Calculated properties

compound & symmetry & case & theory & remark & result \\
\hline
high quartz (SiO$_{2}$) & - & ε_[1-100] = +2.4%, uniaxial & PET-OMat-S (machine-learned potential) & - & energy relative to the unstrained cell 3.242 meV/atom; uniaxial stress, positive in tension 3.138 GPa \\
trigonal Cu$_{4}$InGa$_{3}$O$_{8}$ & P-3m1 & +2% biaxial strain in (10-10), no Poisson relaxation & SevenNet-l3i5 (machine-learned potential) & - & energy relative to the unstrained cell 11.87 meV/atom; mean in-plane stress, positive in tension 7.495 GPa \\
ScLuO3 & P3m1 & +3.6% biaxial strain in the (0001) plane & PBEsol & - & energy relative to the unstrained cell 25.70 meV/atom; mean in-plane stress, positive in tension 9.499 GPa \\
MnFe5 & P-3m1 & -0.75% biaxial strain in the (0001) plane & MEAM (force field) & - & energy relative to the unstrained cell 1.439 meV/atom; mean in-plane stress, positive in tension -2.637 GPa \\
hexagonal Cu$_{12}$AlZnBi$_{2}$ & P-6m2 & uniaxial [11-20] strain of -2.4%, laterally clamped & PET-MAD-S 1.6 (machine-learned potential) & - & energy relative to the unstrained cell 3.685 meV/atom; uniaxial stress, positive in tension -3.676 GPa \\
MgZnAl4O8 & Cm & +0.75% biaxial strain in the (001) plane & SevenNet-l3i5 (machine-learned potential) & - & energy relative to the unstrained cell 0.866 meV/atom; mean in-plane stress, positive in tension 1.839 GPa \\
cubic BaTiO$_{3}$ & Pm-3m & ε_[111] = -3%, uniaxial & PET-OMAD-S (machine-learned potential) & - & energy relative to the unstrained cell 11.02 meV/atom; uniaxial stress, positive in tension -9.466 GPa \\
rhombohedral Al$_{2}$PAs & R3m & ε$_{biax}$ = -2.4% in the (0001) plane & PET-OMat-S (machine-learned potential) & - & energy relative to the unstrained cell 13.71 meV/atom; mean in-plane stress, positive in tension -4.289 GPa \\
rhombohedral PbNb$_{2}$O$_{6}$ & R3 & ε$_{biax}$ = +1.5% in the (0001) plane & PET-OMAD-S (machine-learned potential) & - & energy relative to the unstrained cell 3.663 meV/atom; mean in-plane stress, positive in tension 2.763 GPa \\
β-SnSe & Cmcm & +0.8% uniaxial strain along [001] & rev-vdW-DF2 & - & energy relative to the unstrained cell 0.278 meV/atom; uniaxial stress, positive in tension 0.430 GPa \\
intermetallic Y4Pd4AlBi & P4/m & uniaxial strain ε = +3% along [100] & PBE & doubtful & energy relative to the unstrained cell 4.772 meV/atom \\
TaWSe2Te2 & P3m1 & -0.75% biaxial strain in the (0001) plane & PBE+D3(BJ) & - & energy relative to the unstrained cell 1.053 meV/atom; mean in-plane stress, positive in tension -0.949 GPa \\